DFT results

1. amorphous phase of GeSe2, reaction Se-Se + H2S → Se-SH + H-Se of one molecule with one Se-Se bond, d(Se–Se) = 2.34 Å, site selected for a low-lying TS, attacked Se (1 Se + 1 Ge), leaving Se (1 Se + 1 Ge, at 102° to the bond): transition-state theory on r²SCAN+rVV10 (remark: not checked against measurements; a learned potential made the glass; other bonds change too; no tunnelling or back reaction) log10 of the pre-exponential factor in s⁻¹ at 25 °C, including the zero-point contribution 12.6, log₁₀ of the elementary-step rate constant in s⁻¹ once the molecule has reached the bond, at 400 °C 0.4, log10 per-bond rate (s⁻¹, equilibrated with 1 bar of gas, 400 °C) -5.3, log10 of the pre-exponential factor in s⁻¹ at 400 °C, including the zero-point contribution 11.8, log₁₀ of the elementary-step rate constant in s⁻¹ once the molecule has reached the bond, at 900 °C 5.0, log10 per-bond rate (s⁻¹, equilibrated with 1 bar of gas, 900 °C) -0.9
2. compacted SiO2 glass, reaction Si-O + H2 → Si-H + H-O of one molecule with one Si-O bond, one representative site, d(Si–O) = 1.63 Å, ∠Si–O–Si = 131°, attacked Si bound to 4 O, leaving O to 2 Si: transition-state theory on r²SCAN+rVV10 (remark: not checked against measurements; the glass is a bond-switching model; a higher saddle may lie on the way; no tunnelling or back reaction) log10 of the pre-exponential factor in s⁻¹ at 900 °C, including the zero-point contribution 11.8